PET-MAD, by heating in classical dynamics run on TlNbWO6 (Ima2), temperature: 1200 finished: temperature of the first symmetry change of the time-averaged structure in molecular dynamics with a universal interatomic potential = 788 K
PET-MAD, by heating in classical dynamics run on TaNiPt (Pbcm), temperature: 1600 finished: temperature of the first symmetry change of the time-averaged structure in molecular dynamics with a universal interatomic potential = 150 K
PET-MAD, by heating in classical dynamics run on SrSc2ThO6 (Pmc21), temperature: 2400 finished: temperature of the first symmetry change of the time-averaged structure in molecular dynamics with a universal interatomic potential = 1875 K
PET-OMat, by heating in classical dynamics run on Cs3Cr2F12 (R3m), temperature: 800 finished: temperature of the first symmetry change of the time-averaged structure in molecular dynamics with a universal interatomic potential = 75 K
PET-MAD, by heating in classical dynamics run on Ba5TlBi2 (I4/mcm), temperature: 400 finished: temperature of the first symmetry change of the time-averaged structure in molecular dynamics with a universal interatomic potential = 100 K